compound	space group	case	observed	theory	remark	result
InBa₂	I4/mcm	-	-	DFT-r2SCAN	-	electronic density of states near the Fermi level (within about 0.2 eV) 0.864 states/eV per atom; ħω_p (directional average) 2.315 eV; ωp (basal plane) 1.788 eV; unscreened plasma frequency along c 3.111 eV; ρ0λ averaged over transport directions 41.07 10⁻¹⁶ Ω m²; in-plane ρλ product 65.35 10⁻¹⁶ Ω m²
HgCu₂GeTe₂SSe	Cm	uniaxial strain ε = +2.4% along [001]	-	DFT-PBEsol	-	electronic density of states near the Fermi level (within about 0.2 eV) 0.107 states/eV per atom; E(ε) − E(0) 2.895 meV/atom; stress along the uniaxial loading direction (positive for tension) 1.590 GPa
Ir₂Nb₃Ti₃	Pmm2	-	-	LAK	-	electronic density of states near the Fermi level (within about 0.2 eV) 0.801 states/eV per atom
Ni₂SrSi₂N	I4/mmm	-	-	DFT (LDA)	-	electronic density of states near the Fermi level (within about 0.2 eV) 0.335 states/eV per atom
Al₂AgO₃I	Cm	-	-	WC	-	electronic density of states near the Fermi level (within about 0.2 eV) 0.076 states/eV per atom
TiSc₂N₃	Immm	lattice parameters set to Sc₂ZrN₃ values	-	DFT-HSE06	-	electronic density of states near the Fermi level (within about 0.2 eV) 0.216 states/eV per atom
InTi₂YC	P4/mmm	-	-	HISS+SOC	-	electronic density of states near the Fermi level (within about 0.2 eV) 0.547 states/eV per atom
CrYSi	P4/nmm	-	-	mBEEF	not the ground state; doubtful	electronic density of states near the Fermi level (within about 0.2 eV) 1.108 states/eV per atom
TiN	P-62m	-	-	WC	-	electronic density of states near the Fermi level (within about 0.2 eV) 0.869 states/eV per atom
Rh₂Y₂Mg	Immm	at p = 1.5 GPa	-	r2SCAN+SOC	-	electronic density of states near the Fermi level (within about 0.2 eV) 0.499 states/eV per atom
Ga₂Ti₃	R-3m	-	-	PBEsol+SOC	-	electronic density of states near the Fermi level (within about 0.2 eV) 0.839 states/eV per atom; highest spin magnetic moment among all atomic sites 0.469 Bohr magnetons; largest magnitude of the atomic orbital moment μL 0.011 Bohr magnetons
Rh₃V₂Mg	P4/mmm	-	-	optB88-vdW	-	electronic density of states near the Fermi level (within about 0.2 eV) 1.188 states/eV per atom
1T-MnSe₂	P-3m1	(0001) in-plane biaxial strain of +1.5%	unstrained MnSe2 (pyrite, Pa-3): ordered moment 5 μB (for Mn)	optB86b-vdW	-	electronic density of states near the Fermi level (within about 0.2 eV) 0.620 states/eV per atom; ⟨vF⟩ 2.744 10⁵ m/s; spin polarization near the Fermi level -26.28 %; highest spin magnetic moment among all atomic sites 2.866 Bohr magnetons; E(ε) − E(0) 1.644 meV/atom; average of the two in-plane principal stresses (tension taken as positive) 0.883 GPa
B33 PtHf	Cmcm	-	-	DFT-PBEsol	-	electronic density of states near the Fermi level (within about 0.2 eV) 0.444 states/eV per atom; ⟨vF⟩ 4.519 10⁵ m/s; shear modulus (VRH average) 61.45 GPa; Young's modulus (Voigt–Reuss–Hill average) 166.8 GPa; Poisson's ratio (Hill) 0.358; isotropic aggregate VP 4.034 km/s
Ru₂YP₂	I4/mmm	-	-	DFT-r2SCAN	-	electronic density of states near the Fermi level (within about 0.2 eV) 0.351 states/eV per atom
AlZnPdRh	P4mm	at p = 12 GPa	-	optB88-vdW	-	electronic density of states near the Fermi level (within about 0.2 eV) 0.286 states/eV per atom; ⟨vF⟩ 6.209 10⁵ m/s
InLaAgSr	P4mm	-	-	DFT-PBEsol	-	electronic density of states near the Fermi level (within about 0.2 eV) 0.761 states/eV per atom; shear modulus (VRH average) 17.63 GPa; Young's modulus (Voigt–Reuss–Hill average) 46.22 GPa; elastic modulus C11 53.44 GPa; elastic modulus C12 29.17 GPa; elastic modulus C13 37.13 GPa
TiGe	P213	on the lattice of CrGe	-	DFT-HSE06	-	electronic density of states near the Fermi level (within about 0.2 eV) 0.563 states/eV per atom
Si₅C	I-4m2	-	-	optB88-vdW	-	electronic density of states near the Fermi level (within about 0.2 eV) 0.035 states/eV per atom
Mg3Sc4Al	P4/mmm	-	-	WC	-	electronic density of states near the Fermi level (within about 0.2 eV) 1.003 states/eV per atom
CsCl-type CoSi	Pm-3m	-2.25% biaxial strain in the (001) plane, other dimensions held	-	rSCAN	-	electronic density of states near the Fermi level (within about 0.2 eV) 0.516 states/eV per atom; ⟨vF⟩ 2.874 10⁵ m/s; spin polarization near the Fermi level -63.15 %; highest spin magnetic moment among all atomic sites 0.853 Bohr magnetons
NbTi₂Si₂	P4/mbm	-	-	HSE12	-	electronic density of states near the Fermi level (within about 0.2 eV) 0.302 states/eV per atom
MgRhNi2C	P4/mmm	-	-	LDA (VWN)	-	electronic density of states near the Fermi level (within about 0.2 eV) 0.664 states/eV per atom
BaCuAs2	Cmcm	-	-	DFT-HSE06	-	electronic density of states near the Fermi level (within about 0.2 eV) 0.203 states/eV per atom
MoTiCN	R-3m	-	-	AM05	-	electronic density of states near the Fermi level (within about 0.2 eV) 0.500 states/eV per atom
ZrNbW2N2	Amm2	-	-	DFT-r2SCAN	-	electronic density of states near the Fermi level (within about 0.2 eV) 0.571 states/eV per atom; ħω_p (directional average) 3.902 eV; ρ0λ averaged over transport directions 11.95 10⁻¹⁶ Ω m²
IrRh	P-6m2	-	-	optB88-vdW	-	electronic density of states near the Fermi level (within about 0.2 eV) 1.492 states/eV per atom; ⟨vF⟩ 4.125 10⁵ m/s
GaCo₃Mg₂	R-3m	(0001) in-plane biaxial strain of -1%	-	DFT-HSE06	-	electronic density of states near the Fermi level (within about 0.2 eV) 0.197 states/eV per atom; spin polarization near the Fermi level 30.24 %; highest spin magnetic moment among all atomic sites 2.019 Bohr magnetons
Ag3Cu	P63/mmc	on the lattice of Pt3Cu	-	DFT-r2SCAN	-	electronic density of states near the Fermi level (within about 0.2 eV) 0.298 states/eV per atom
CrMgH₆	R-3	-	-	MS-PBEl	-	electronic density of states near the Fermi level (within about 0.2 eV) 0.100 states/eV per atom; spin polarization near the Fermi level 32.47 %; highest spin magnetic moment among all atomic sites 2.619 Bohr magnetons
Ti2CuGe	P4/mmm	+0.5% biaxial strain in the (001) plane	-	r2SCAN+rVV10+SOC	-	electronic density of states near the Fermi level (within about 0.2 eV) 0.919 states/eV per atom; ⟨vF⟩ 2.657 10⁵ m/s; E(ε) − E(0) 0.335 meV/atom; average of the two in-plane principal stresses (tension taken as positive) 0.619 GPa
WMn₂	C2/m	-	-	DFT-r2SCAN	doubtful	electronic density of states near the Fermi level (within about 0.2 eV) 0.704 states/eV per atom; spin polarization near the Fermi level 52.79 %; highest spin magnetic moment among all atomic sites 3.372 Bohr magnetons